Co2 Mo1 Ru1 in Pmm2 | r²SCAN | 4d orbital population per Mo atom (occupied states): 5.3 | molybdenum 4d band centre (filled states only, Fermi level at zero): -3.03 eV | 3d orbital population per Co atom (occupied states): 7.7 | cobalt 3d band centre (filled states only, Fermi level at zero): -2.64 eV | 4d orbital population per Ru atom (occupied states): 7.3 | ruthenium 4d band centre (filled states only, Fermi level at zero): -3.21 eV
Ag1 F6 Fr3 in C2/m | r²SCAN | 4d orbital population per Ag atom (occupied states): 8.9 | DOS-weighted average of E − E_VBM over occupied Ag 4d states: -3.41 eV | 2p orbital population per F atom (occupied states): 5.7 | DOS-weighted average of E − E_VBM over occupied F 2p states: -2.12 eV